{"compound": "SiH2Cl2 adsorbed on fluorinated α-Al2O3(0001), with 5.1 terminal F and 5.1 bridging F per nm²", "system": "coverage 0.73 per nm², intact", "method": "r²SCAN+rVV10", "remark": "at best metastable, as a reacted form is lower in r2SCAN+rVV10", "length of the shortest adsorbate-to-surface Cl-Al bond [Å]": 2.49, "largest adsorption-induced change in Si-Cl bond length [Å]": 0.095, "largest adsorption-induced change in Si-H bond length [Å]": -0.009}
{"compound": "Al(CH3)2Cl2 adsorbed on the ZrAl3(110) surface, D0₂₃ structure, Al-terminated", "method": "rev-vdW-DF2", "d(Cl_ads–Al_surf), shortest [Å]": 2.40, "Al-C bond length of the adsorbed species [Å]": 1.95, "Al-Cl bond length of the adsorbed species [Å]": 2.32}